Calculated properties

With DFT-r2SCAN, we obtain for Hf2FeGa [P4/mmm] a states at the Fermi level per eV per atom of its element (Hf 5d) of 0.51, a states at the Fermi level per eV per atom of its element (Fe 3d) of 0.37, a states at the Fermi level per eV per atom of its element (Ga 4s) of 0.019 and a states at the Fermi level per eV per atom of its element (Ga 4p) of 0.16. With r2SCAN+rVV10, we obtain for PbCeBr6 [R-3, No. 148] a distance to the next valence band of 0.35 eV.